DFT results

PBEsol gives CdZnNb2S7 (space group C2) (+1.5% (001) biaxial strain) a volume of 23 Å³/atom. MACE-MPA-0+D3(BJ) (machine-learned potential) gives Ca2GaTaN4 (space group P4mm) a volume of 14 Å³/atom. r²SCAN gives SiGe (space group Cm) a volume of 21 Å³/atom. PET-MAD-S 1.6 (machine-learned potential) predicts that Hg4ZnS5 (space group I-4m2) has a volume of 25 Å³/atom.